DFT results

cubic NdS(100) on a tetragonal Sr$_{2}$TiO$_{4}$(001) substrate, fit 2 by r2SCAN+rVV10 → shortest distance across 2.25 Å, interface dipole 0.859 eV
cubic HfC(100) on a cubic ZrN(100) substrate by r2SCAN+rVV10 → work of separation 4.25 J/m², shortest distance across 2.26 Å, contact potential 1.96 eV